First-principles data

## tetragonal In3Pt12Fe [#123], neutral point defect In_Pt (site 5 of 5), 32-atom supercell, elemental reference states
N12 results
remark: doubtful: it includes the strain energy of another functional's geometry
E_f: -0.65 eV

## Sc5Al3 [I4/mmm]
PET-OMat-S (machine-learned potential) results
G_VRH: 38.23 GPa
Hill-averaged Young's modulus: 95.79 GPa
elastic stiffness constant C11: 109.4 GPa
elastic stiffness constant C12: 25.09 GPa
elastic stiffness constant C13: 57.51 GPa
elastic stiffness constant C33: 82.91 GPa